1. Rh8Ir [I4/mmm, tetragonal]: r2SCAN meta-GGA spectral reflectance R(λ) at 450 nm 77 %, spectral reflectance R(λ) at 550 nm 83 %, spectral reflectance R(λ) at 633 nm 83 %, spectral reflectance R(λ) at 650 nm 82 %
2. ferrotapiolite (ferrous tantalate): r2SCAN+U E(VB) − E(VB−1) in the spin channel of the valence-band maximum 0.00 eV